Computed values

the amorphous B2O3–Si interface was studied in dielectric-dependent PBE0 (remark: a learned potential made the glass; this method failed its lab check), where its theoretical E_g,ins equals 10.384 eV.